formula; symmetry; functional; resistivity times mean free path along worst axis [×10⁻¹⁶ Ω m²]
LaZn2Ga2; P4/nmm; r2SCAN; 21.3
Zr3Ru2Pt; P4/mmm; r2SCAN; 12.9